DFT results

Y₄Ni₃RuSi₄ [P4̄m2] by DFT (r2SCAN) => Vzz at the Ru nucleus -4.68 ×10²¹ V/m², ηQ(Ru) 0.00, magnitude of CQ(Ru) 52.0 MHz, highest NQR transition frequency for Ru 15.6 MHz